Calculated properties

We ran r2SCAN+rVV10//rev-vdW-DF2 on the reaction MoO2(acac)* → MoO(acac)* + O* on Mo(321) (acac: acetylacetonate) (remark: the same calculation in rev-vdW-DF2 missed its lab check) and found that its energy barrier for the surface reaction from the adsorbed initial state is 0.32 eV.